First-principles data

Compound; Space group; System; Functional; Remark; Result
HF on clean TaC(100); -; undissociated, 0.78 molecules/nm²; RPBE; "the same calculation in r2SCAN+rVV10 missed its lab check; at best metastable, as a reacted form is lower in r2SCAN+rVV10"; ΔE_ads (negative means binding) -0.21 eV
gas-phase dissociation HiPr-fmd → CH3CHNHCHNCH(CH3)2 + CH3; -; parent molecule: N,N'-diisopropylformamidine; B2GP-PLYP-D3(BJ)//ωB97X-D3(BJ); not checked against measurements; bond cleavage energy at 0 K 3.38 eV
AlN; -; B_{Al}-H_{i} associate, charge +1, Cs symmetry, local vibrational mode: the 3rd highest of 3; r2SCAN; -; "mode frequency (harmonic) 964 cm^-1; harmonic vibrational frequency of the deuterated defect (H → D) 956 cm^-1; harmonic vibrational frequency with the defect's ¹¹B replaced by ¹⁰B 991 cm^-1"
Mn(CO)2 → Mn(CO) + CO (gas phase); -; -; CCSD(T)//ωB97X-D3(BJ); "not checked against measurements; some of this molecule's thresholds have a large triples correction; spin-contaminated; a ligand is only loosely held, with no true bond"; bond cleavage energy at 0 K 0.19 eV
amorphous SiO2 with 4.1 OH groups/nm²; -; reacted XeF2 (split into FXe (on O) and F (on Si)), surface coverage 0.69 nm⁻²; r2SCAN on r2SCAN+rVV10 geometries; "one small patch, and a learned potential made the glass; the surface is metastable, as it has a lower form; other products may be lower"; adsorbate-induced vacuum level shift relative to the adsorbate-free surface 0.17 eV
bare Ru(0001) versus methylated amorphous SiO2 (a model of SiOCH), with 2.8 Si-CH3 and 1.4 OH per nm²; -; "initial uptake of (2,4-dimethylpentadienyl)(ethylcyclopentadienyl)ruthenium after the inhibitor trimethoxy(propyl)silane (100 Pa; a full layer wherever it stays), p_precursor = 10 Pa"; transition-state theory on optB88-vdW//r2SCAN+rVV10 (no better than guessing on published processes); "r2SCAN+rVV10 missed its lab check on sticking probabilities; first steps on ideal surfaces, not a film's selectivity; one patch of a glass that a learned potential made; the limits are for a further step that takes 1 s or no time; the slab may have a lower form; this approach missed its lab check on selectivity; uptake on Ru(0001) may be too high; uptake on SiOCH may be too low"; "log10 uptake-rate ratio, Ru(0001) over SiOCH, at 150 °C (lower bound) -8.9; upper limit of log10 of the uptake rate on Ru(0001) over that on SiOCH at 150 °C -7.4"
gaseous W(CO)3(PH3)⁺; -; doublet, cation of: tricarbonyl(phosphine)tungsten; ωB97X-D3(BJ); -; zero-point energy 1.436 eV
amorphous Al2O3 with 7.2 OH groups/nm²; -; "C atom (bonded to 3 H and Si; C-Si 1.84 Å) of intact adsorbed SiMe2(NMe2)2, surface coverage 0.90 nm⁻²"; PBEsol ΔSCF on r2SCAN+rVV10 geometries; "not checked against measurements; one small patch, and a learned potential made the glass; the surface is metastable, as it has a lower form"; C 1s XPS chemical shift vs. C bonded to 3 H and one Si in gas-phase BDMADMS 0.01 eV
monoclinic ZrO2; P21/c; interstitial H, charge 0, spin 1/2, about C1 symmetry, nucleus: Zr with 7 O at 2.13 to 2.26 Å and 1 H at 2.36 Å, with the most spin; r2SCAN on HSE06 geometries; this charge is never the stable one; atomic spin population (Voronoi partitioning) 0.318 electrons
polar orthorhombic ZrO2 (space group 29) with cation-site Gd at 6.25% and compensating O vacancies on 1.56% of the O sublattice; -; (111) thin film under 0% epitaxial strain, equal biaxial, one Zr30Gd2O63 SQS supercell, single-domain, Cartesian 1 along the longest lattice vector of the polar cell, 3 along +P with fluorite as the zero of polarization; r2SCAN; not checked against measurements; "piezoelectric constant e33 -0.88 C/m2; piezoelectric constant e31 -1.07 C/m2; piezoelectric constant e32 -1.57 C/m2; piezoelectric constant e15 -0.09 C/m2; piezoelectric constant e24 0.85 C/m2"
gas-phase dissociation IrMeF → IrF + CH3; -; -; ωB97M-V//ωB97X-D3(BJ); "not checked against measurements; includes a large, rough spin-orbit shift; a ground state's spin is unsure"; bond cleavage energy at 0 K 2.75 eV
Ce-doped tetragonal HfO2 (P42/nmc) with 6.25% of the cation sites substituted; -; polar-phase (001) in-plane lattice, ε_∥ = -2%, this phase in its lowest-energy epitaxial orientation, single quasirandom Hf30Ce2O64 supercell; HSE06 on r2SCAN+rVV10 geometries; the same calculation in r2SCAN+rVV10 missed its lab check; energy referenced to the polar Pca21 film 47.3 meV per formula unit
gas-phase reaction AlH2(N(CH3)2) → AlH3 + CH3NCH2; -; -; transition-state theory on ωB97M-V//PBE0-D3(BJ) with Lindemann falloff; "this method missed its lab check on main-group rates; the saddle lies below the separated products"; lg(k/s⁻¹) at 300 °C in 100 Pa of N2 -1.3
CdS; P63mc; substitutional Te solute on the S site at the (0001) deformation fault (I2), defect charge of 0; r2SCAN; not checked against measurements; "segregation energy at the site closest to the fault plane (negative = bound) -0.026 eV; Δγ per 1% of sites (dilute random solution estimate) -0.3 mJ/m²"
gas-phase abstraction Al(CH3CH(CH3)O)(CH3)2 + OH → Al(CH3CH(CH3)O)(CH2)(CH3) + H2O; -; -; ωB97X-D3(BJ); -; "S(TS) − S(separated reactants) at 298 K and 1 bar on the doublet spin surface -164.1 J/(mol K); vibrational zero-point component of Δ‡H on the doublet PES referenced to the separated reactants -0.4 kJ mol⁻¹"
oxygen vacancy in amorphous indium–zinc oxide (In:Zn atomic ratio 1:1); -; number of atoms: 162, sample index: 2; HSE06 + transition-state theory with r2SCAN prefactors; "a learned potential made the glass; not checked against measurements"; "log10 D (cm²/s) at 100 °C, E_F at the CBM, with trapping in charge state 0 -20.3; log10 D (cm²/s) at 200 °C, E_F at the CBM, with trapping in charge state 0 -16.6; log10 D (cm²/s) at 300 °C, E_F at the CBM, with trapping in charge state 0 -14.2; log10 D (cm²/s) at 400 °C, E_F at the CBM, with trapping in charge state 0 -12.4"
amorphous oxide of In and Zn in the atomic ratio 1:3; -; "O atom (bonded to 4 In; 3.14 Å from the defect) at an O vacancy (charge 0; the missing O was bonded to 2 In and 2 Zn; nearest metals Zn at 1.6 Å, Zn at 1.8 Å, In at 1.9 Å, In at 2.8 Å and Zn at 2.9 Å)"; r2SCAN; "such values missed their lab check; a learned potential made the glass"; "¹⁷O QCC (C_Q) -1.86 MHz; quadrupole asymmetry parameter η 0.78"
perovskite SrTiO3 with 1 Ce for Ti in 4 formula units; -; stress-free, space group P1, pseudocubic axes a ≤ b ≤ c, single domain at 0 K and fixed strain; LDA; "the same calculation in r2SCAN+rVV10 missed its lab check; the cell is polar, so this may be a frozen ferroelectric's response; omits the quantum motion that keeps real SrTiO3 non-polar"; "lowest principal static dielectric constant 30.4; middle eigenvalue of ε_static 54.1; static dielectric constant ε_s (largest principal component) 59.6"
(42-61) twin–matrix interface in WC-type WC; -; -; r2SCAN; "not checked against measurements; a lower structure may exist"; work of decohesion to relaxed, pristine free surfaces 4.35 J m⁻²
third transition state in the aqueous cleavage of the Si-O bond of Si(NH2)2(OH)-OSiH3 (a cluster model of silicon oxynitride) by HF2⁻; -; "3 further explicit waters, etchant at 1 mol/L, associative path; at this point: 2 H transfers"; B3LYP-D4/C-PCM; -; "Si–O distance to the leaving group 1.738 Å; imaginary frequency (absolute value) 985 cm^-1"
the aqueous conversion of [RuF(OH)2(H2O)3]⁺ (octahedral, triplet) to [RuOF(H2O)4]⁺ (octahedral, triplet); -; balanced by liquid water; LC-ωPBE-D3(BJ)/SMD//B3LYP-D4 with no outer waters; not checked against measurements; change in standard Gibbs free energy at 25 °C 0.8 kJ mol⁻¹
6-atom Pt cluster on the bare ZrN(100) surface; -; minimum-energy configuration found, non-reacted with the surface; r2SCAN+rVV10; "this method missed its lab check; a larger cell may hold a lower, longer shape"; "cluster binding energy per atom vs. separated adatoms on the surface (positive = bound) 0.50 eV; E_detach (one atom to an isolated adatom) 0.89 eV; ΔE per atom relative to bulk metal 0.30 eV; average binding energy per atom of the supported cluster, free-atom reference (positive = bound) 5.81 eV; binding energy relative to separate adsorbed clusters of 4 and 2 atoms (positive if bound) 1.19 eV; binding energy relative to separate adsorbed clusters of 3 and 3 atoms (positive if bound) 1.13 eV"
pristine tetragonal SrTiO3(001) with TiO2 termination; -; etch step HF(g) → F (on 1 Ti) + H (on 1 O) (HF splitting its H-F bond, starting over Ti and O), periodic surface cell, 1.21 nm² in area; r2SCAN+rVV10; -; zero-point vibrational energy correction to the reaction energy, separated reactants to product 0.12 eV
GaN; -; Ba_{Ga}, direction-averaged, q = -1, n_def = 1e20 cm⁻³, carrier-phonon scattering not included; HSE06 (partly with r2SCAN force constants) + T-matrix and Boltzmann transport; "the same calculation in r2SCAN missed its lab check on dopants that give free carriers; the defect's scattering is probably a little low; from a small supercell, whose images affect the defect strongly"; LTC at 300 K with the defect modelled solely by changes in interatomic force constants 95.8 W/m·K